DFT results

Compound  Symmetry  System  Theory  Remark  Result
Si vacancy near the interface of pseudomorphic Si0.5Ge0.5 on Si(001)  -  2.0 Å deep on the Si side of interface 1, 4 Si bonds at the site  DFT-HSE06  one site in one model; a nearby site is lower; a lower state of another sort isn't counted; this method missed its lab check  ε(0/-2) − E_VBM, Si0.5Ge0.5 0.21 eV; CTL (0/-2) depth below the Si0.5Ge0.5 CBM 0.53 eV; thermodynamic transition level ε(0/-2) relative to the Si valence band maximum 0.72 eV; CTL (0/-2) depth below the Si CBM 0.41 eV
Si3H8 adsorbed on the (110) facet of tetragonal-phase MoSi2 terminated by molybdenum and silicon  -  -  r2SCAN+rVV10//rev-vdW-DF2  the same calculation in rev-vdW-DF2 missed its lab check on binding energies; an adsorbate has partly split  ΔG of adsorption at 200 °C and a pressure of 10 Pa, harmonic adsorbate model -2.00 eV; ΔG of adsorption at 300 °C and a pressure of 10 Pa, harmonic adsorbate model -1.69 eV; ΔG of adsorption at 400 °C and a pressure of 10 Pa, harmonic adsorbate model -1.38 eV
clean Ru(0001) vs. amorphous SiO2 with 4.1 OH/nm²  -  initial uptake of bis(2,4-dimethylpentadienyl)ruthenium after the inhibitor acetylacetone (enol) (100 Pa; a full layer wherever it stays), p_precursor = 10 Pa  transition-state theory on rev-vdW-DF2//r2SCAN+rVV10 (no better than guessing on published processes)  this method missed its lab check on sticking probabilities; first steps on ideal surfaces, not a film's selectivity; one patch of a glass that a learned potential made; the slab has a lower form; this approach missed its lab check on selectivity; uptake on Ru(0001) may be too high; uptake on SiO2 is rough  decadic logarithm of the uptake rate ratio r(Ru(0001))/r(SiO2) at 150 °C -1.3; decadic logarithm of the uptake rate ratio r(Ru(0001))/r(SiO2) at 250 °C -1.7; decadic logarithm of the uptake rate ratio r(Ru(0001))/r(SiO2) at 350 °C -1.6
single Mo adatom on Cu(111) covered by one pseudomorphic Co layer  -  -  DFT-PBEsol  the added element's arrangement is assumed  shortest interatomic distance to Co at the top of the lowest hopping barrier 2.11 Å; height above the topmost atom of the clean surface at the saddle point of the lowest-barrier hop 1.40 Å; net atomic charge from Bader analysis at the saddle of the easiest hop 0.46 e; adatom spin moment magnitude (Hirshfeld) at the lowest-barrier hopping saddle point 0.62 μB
gas-phase reaction Si(CH3)3(OC(CF3)(CHC(CF3)(O))) → Si(CH3)3(OH) + CF3CCC(CF3)O  -  -  transition-state theory on CCSD(T)//PBE0-D3(BJ) with Lindemann falloff  the same calculation in ωB97M-V missed its lab check on main-group rates  log10 of the first-order rate constant in s⁻¹ at 300 °C under 100 Pa of N2 -15.1
zinc-blende aluminium antimonide  -  substitutional Ge impurity at the Al site, defect charge +1, concentration 1e20 cm⁻³, carrier-phonon scattering not included  HSE06 (partly with r2SCAN force constants) + T-matrix and Boltzmann transport  the same calculation in r2SCAN missed its lab check on dopants that give free carriers  lattice thermal conductivity at 300 K with defect scattering from the mass difference only 51.1 W/(m·K)
Ca-Cu compound CaCu5  P6/mmm  structure optimized with r2SCAN  HSE06 + Boltzmann transport with a constant mean free path  the same calculation in r2SCAN missed its lab check  weak-field ordinary Hall coefficient at 295 K with the magnetic field along the a axis -1.06 ×10⁻¹⁰ m³/C; weak-field ordinary Hall constant at 295 K for a c-axis field (positive if hole-like) -2.50 ×10⁻¹⁰ m³/C; ordinary ⟨R_H⟩ (295 K, B → 0, orientation average) -1.54 ×10⁻¹⁰ m³/C
amorphous In-Ga mixed oxide with a molar In-to-Ga ratio of 1:5  -  O atom (bonded to 3 Ga; 3.69 Å from the defect) at interstitial H (charge -1; as H on metal; nearest metals Ga at 1.5 Å, Ga at 2.8 Å, Ga at 3.1 Å, Ga at 3.3 Å and In at 3.4 Å)  DFT-r2SCAN  not checked against measurements; a learned potential made the glass; usually not the lowest form at this charge; without the cell's charged background, about 0.2 eV higher per unit of positive charge; with the core hole its sign may differ  initial-state O 1s core-level binding energy shift relative to the O average in the defect-free film 0.00 eV; O 1s BE shift (initial state only, same atom, defective minus pristine) 0.04 eV
Al-doped m-ZrO2 (P21/c), 6.25 cat% Al, with 1.56% compensating O vacancies  -  lattice-matched to the polar phase's (001) plane under -3% biaxial strain, own minimum-energy orientation, cation disorder from a single Zr30Al2O63 SQS  DFT (LDA)  not checked against measurements  relative energy with respect to the ferroelectric Pca2_1 film -19.2 meV per formula unit
Ir/Ir(111)  -  A = 1.03 nm²  rev-vdW-DF2  not checked against measurements  E_f per adsorbate at 1.0 nm⁻² (average, referenced to bulk Ir) 1.83 eV; E_f per adsorbate at 15.5 nm⁻² (average, referenced to bulk Ir) -0.01 eV
Ti-doped wurtzite Al0.67Sc0.33N with Ti on 12.5% of cation sites and charge-compensating vacancies on 4.17% of cation sites  -  zero stress, single Al24Sc16Ti6N48 SQS, lowest-energy unconstrained switching path found, 48 f.u. reversed  r2SCAN+rVV10  not checked against measurements; the saddle is unconfirmed  switching barrier E_b 11.4 meV per formula unit
interstitial N at the θ-CuAl2 (101)[010] symmetric tilt grain boundary  -  segregant areal density 4.34 nm^-2  PBEsol + Landauer transport  the same calculation in r2SCAN missed its lab check on pure metals' clean boundaries; a lower structure of the clean boundary exists; may not be converged  added area-specific resistance vs. the undoped boundary 0.221 fΩ m²; area-normalized resistance 0.859 fΩ m²; R̄ 46.5 %; area-normalized Landauer conductance 0.5412 ×10¹⁵ S/m²
the third transition state in the aqueous cleavage of the Si-N bond of Si(NH2)3-NHCH3 (a cluster model of SiCN) by water (helped by H3PO4)  -  3 further explicit waters, etchant at 1 mol/L, associative path; at this point: Si-N breaks  B3LYP-D4/C-PCM  -  Si(central)–N(leaving) bond length 2.885 Å; imaginary frequency magnitude 69 cm-1
dissociation of adsorbed TiH(NH2)Cl into adsorbed Ti(NH2)Cl and H on the N/Ti-terminated TiN(100) surface  -  -  harmonic transition-state theory on RPBE//rev-vdW-DF2  -  log10(k_1/s⁻¹), forward step, T = 200 °C 0.3; log10(k_1/s⁻¹), forward step, T = 300 °C 2.5; log10(k_1/s⁻¹), forward step, T = 400 °C 4.1; base-10 logarithm of the per-site reverse rate constant in s⁻¹ at 300 °C and unit coverages 9.4
fluorine-passivated wurtzite ZnO(10-10) with 11.9 fluorine atoms per nm²  -  ligand transfer F* + SnCl4 → Cl* + SnFCl3, which hands Cl to a top Zn atom (originally bonded to 4 F and 1 O), cell area 1.34 nm²  HSE06-D3(BJ)//r2SCAN+rVV10  r2SCAN+rVV10 missed its lab check on barriers; a higher saddle may lie on the way; much of the barrier may be the way back from a partly reacted state; the surface is metastable, as it has a lower form  activation barrier relative to the adsorbed state 0.56 eV; transition-state energy relative to the separated reactants -0.36 eV; reverse barrier height referenced to the adsorbed products 0.85 eV; overall activation barrier including product desorption (maximum energy increase from any state to a subsequent one) 0.95 eV
H2O2 + SiH(GeH3)(SiH3)2 reaction yielding H2O + SiH(SiH3)2(OGeH3) in water  -  in pure water, 1 M undissociated molecules, continuum solvation only  r2SCAN-D4/SMD//B3LYP-D4  checked against only a few measurements  change in Gibbs energy on reaction at 25 °C -393.0 kJ/mol
amorphous Ga-Zn mixed oxide with a molar Ga-to-Zn ratio of 2:1  -  O atom (bonded to 3 Ga; 2.46 Å from the defect) at an O vacancy holding two H (charge 0; as two H on metals; the missing O was bonded to 3 Ga; nearest metals Ga at 1.9 Å, Ga at 2.0 Å, Ga at 2.4 Å, Ga at 3.3 Å and Ga at 3.4 Å)  LAK on r2SCAN geometries  such values missed their lab check; a learned potential made the glass; the sign means little, as η is near 1  ¹⁷O C_Q 4.19 MHz
gas-phase reaction Ga(OH)3 → Ga(OH)2 + OH  -  -  a collision-limit estimate on PBE0-D3(BJ)  not checked against measurements  log10 of an upper bound on the high-pressure rate constant in s⁻¹ at 200 °C -26.8; log10 of an upper bound on the high-pressure rate constant in s⁻¹ at 300 °C -18.9; log10 of an upper bound on the high-pressure rate constant in s⁻¹ at 400 °C -13.4
the gas-phase dissociative electron attachment e⁻ + Me2SO2 → CH3SO2CH2⁻ + H  -  parent molecule: dimethyl sulfone  B2GP-PLYP-D3(BJ)//ωB97X-D3(BJ)  not checked against measurements  thermodynamic threshold (T = 0 K) 2.30 eV
amorphous In-Ga mixed oxide with a molar In-to-Ga ratio of 1:2  -  O atom (neighbours Ga at 1.83 Å (which has 4 O), Ga at 1.98 Å (4 O), In at 2.08 Å (6 O); 3.77 Å from the defect) at interstitial H (charge -1; as H on metal; nearest metals Ga at 1.8 Å, In at 1.9 Å, In at 2.7 Å, Ga at 2.9 Å and Ga at 3.4 Å)  LAK on r2SCAN geometries  such values missed their lab check; a learned potential made the glass; usually not the lowest form at this charge  ¹⁷O C_Q 5.10 MHz; EFG asymmetry parameter η 0.73
melt-quenched amorphous InGaZnO4 (quench rate 270 K/ps)  -  Zn atom (bonded to 4 O at 1.91 to 1.99 Å), no defects, quench #2  DFT-r2SCAN  such values missed their lab check; a learned potential made the glass  ⁶⁷Zn quadrupolar coupling constant C_Q 24.7 MHz; EFG asymmetry parameter η 0.55
Br2 adsorbed on bare Ru(0001)  -  coverage 0.99 per nm², reacted: split into 2 × Br (on Ru), 1 Br-Br bond opened  vdW-DF2  -  min. d(Br–Ru), adsorbate Br to surface Ru 2.73 Å
single gas-phase pair of neutral S and Ta atoms  -  lowest electronic state found, classical scattering, repulsive part of the potential, vs. center-of-mass energy  scalar-relativistic Hartree-Fock  not checked against measurements  transport cross-section σ_tr at E = 100 eV 4.14 Å²; transport cross-section σ_tr at E = 300 eV 2.53 Å²; transport cross-section σ_tr at E = 1000 eV 1.32 Å²; transport cross-section σ_tr at E = 3000 eV 0.678 Å²
a-SiO2 with an OH site density of 4.1 sites/nm²  -  HfCl4 adsorbed on a full inhibitor layer of butyl(dimethylamino)dimethylsilane (bound by SiMe2(nBu)(NMe2) + H* → SiC6H15* + C2H7N; 2.1 per nm²), less one molecule per cell,, supercell area of 1.45 nm²  transition-state theory on r2SCAN+rVV10  not checked against measurements; one patch of a glass that a learned potential made; the slab has a lower form; with estimated vibrations  Arrhenius activation energy of molecular desorption at 250 °C 0.94 eV; log10(A_des / s⁻¹) for molecular desorption at 250 °C 17.8; log10 of the rate constant for non-dissociative desorption in s⁻¹ at 150 °C 6.6; log10 of the rate constant for non-dissociative desorption in s⁻¹ at 250 °C 8.7; log10 of the rate constant for non-dissociative desorption in s⁻¹ at 350 °C 10.2
polar orthorhombic Hf0.5Zr0.5O2 (space group 29) with cation-site Gd at 6.25% and compensating O vacancies on 1.56% of the O sublattice  -  lattice-matched to the polar phase's (111) plane under +3% biaxial strain, own minimum-energy orientation, cation disorder from a single Hf15Zr15Gd2O63 SQS  DFT-PBEsol  not checked against measurements  shortest pseudocubic lattice parameter 5.122 Å; length of the middle pseudocubic axis 5.131 Å; max(a_pc, b_pc, c_pc) 5.318 Å
HF-mediated Y–O bond scission in the Y2O3 model cluster YF2(H2O)-OY(OH)2(H2O) in water  -  with 3 extra explicit water molecules and 1 M etchant, route where the new group first attaches to the metal  ωB97M-V/SMD//B3LYP-D4  this method missed its lab check; the metal has fewer neighbors than in many solids, so may react far more easily than its film; the metal may hold too few waters; ωB97M-V's barriers on metals are below measured ones; forms with a further bridge, which can be much lower, were left out  ΔG‡ at 25 °C (maximum rise in G from the reactants or any prior minimum) 46.8 kJ/mol; log10(k_Eyring/s⁻¹) per bond at 25 °C with 1 mol/L etchant 4.6
Ru(CO)5(ads) on RuAl(100) with Al termination  -  -  rev-vdW-DF2  -  minimum bond length from adsorbed-species ruthenium to surface aluminum 2.73 Å; minimum bond length from adsorbed-species carbon to surface ruthenium 2.04 Å; minimum bond length from adsorbed-species carbon to surface aluminum 2.19 Å; minimum bond length from adsorbed-species oxygen to surface aluminum 1.97 Å; maximum Ru–C bond distance in the adsorbate 2.11 Å; maximum C–O bond distance in the adsorbate 1.45 Å
bare NiSi(010), in the setting Pnma, whose b is the shortest axis  -  reaction Ru(tmm)(CO)3 → Ru(tmm)(CO)2* + CO* (with further changes of bonds; Ru(tmm)(CO)3 = tricarbonyl(trimethylenemethane)ruthenium), 1.13 nm² cell  RPBE//r2SCAN+rVV10  r2SCAN+rVV10 missed its lab check on barriers; the slab has a lower form  transition-state energy relative to the separated reactants 0.89 eV
gas-phase reaction between MoO2F2 and H2 yielding the addition product MoH(O)(OH)F2  -  -  transition-state theory with Eckart tunneling on PW6B95-D3(BJ)//ωB97X-D3(BJ)  not checked against measurements; may be far slower at low pressure  log10 rate constant (cm3 molecule-1 s-1, 100 °C, high-P limit) -33.6; log10 rate constant (cm3 molecule-1 s-1, 200 °C, high-P limit) -29.2; log10 rate constant (cm3 molecule-1 s-1, 300 °C, high-P limit) -26.3; log10 rate constant (cm3 molecule-1 s-1, 400 °C, high-P limit) -24.1
second intermediate in the aqueous oxidation of the Si-Si bond of SiH2(OH)-SiH2OH (a cluster model of silicon) by H2O2  -  3 further explicit waters, etchant at 1 mol/L, multistep oxidation; at this point: adduct  ωB97M-V/SMD//B3LYP-D4  -  WBI of the Si–Si bond to the leaving group 0.93; IAO atomic charge at the Si centre 0.76 e; charge of the departing Si atom in the intrinsic atomic orbital basis 0.82 e
clean (110) facet of Mo  -  reaction [C4H9O3P]H* + MoOCl4 → [C4H9O3P]MoOCl3* + HCl at a full inhibitor layer of butylphosphonic acid (bound by BuPO3H2 → PC4H10O3* + ½ H2; 5.9 per nm²), lateral cell area 1.54 nm², under 10 Pa of gas  transition-state theory on r2SCAN+rVV10  not checked against measurements; each molecule is taken to wait as the bound ion; from a constrained structure, not a true saddle; its electronic state is in doubt; with estimated vibrations  log10 of the reaction probability at 400 °C -28.7
transition state for the oxidative addition reaction IrCl3 + SiH4 → IrH(SiH3)Cl3 in the gas phase  -  singlet channel, step 1 out of 2  ωB97X-D3(BJ)  spin-contaminated  imaginary frequency magnitude 90 cm-1; Σq_Hirshfeld (atoms of reactant 1) 0.06 e